Compound & Case & Theory & Remark & Stable charge q between the valence and conduction band edges of a-InGa₃Zn₂O₈ [e] \\
\hline
interstitial-type H defect near the boundary of non-crystalline Al₂O₃ on non-crystalline InGa₃Zn₂O₈ & 5.5 Å deep in the amorphous InGa₃Zn₂O₈ measured from interface #2, number of bonds: 1 to O for charge +1 e, 2 to Ga for charge -1 e & HISS & one site in one model; shallow levels aren't counted & 1 \\